Simulation summary

When Ca2Ir4CdSi3 (P-4m2) is calculated with DFT (PBEsol), the lowest q = 0 optical phonon frequency ν_opt (minus sign if imaginary) is 56.42 1/cm.

We ran r2SCAN meta-GGA on AuCu3-type Pt3Y and found that its lowest q = 0 optical phonon frequency ν_opt (minus sign if imaginary) is 118.3 1/cm.